DFT results

* β-silicon nitride, defect pair of titanium substituting for silicon and antisite silicon on the nitrogen sublattice, charge +3, Cs symmetry, local vibrational mode: the 3rd highest of 4, mostly of atoms other than the defect's Si, in a phonon gap: r²SCAN KE(N)/KE(mode) for N at 1.73 Å from defect Si (higher ratio of 2 such atoms) 0.26, KE(N)/KE(mode) for N at 1.73 Å from defect Si (lower ratio of 2 such atoms) 0.15, fraction of the mode's kinetic energy on a nearby N atom (largest contribution among 3 such atoms) 0.12, squared amplitude of the normalised mass-weighted eigenvector on a nearby N atom (2nd largest value among 3 such atoms) 0.07, modal KE fraction (nearby N, 3rd highest value of 3) 0.06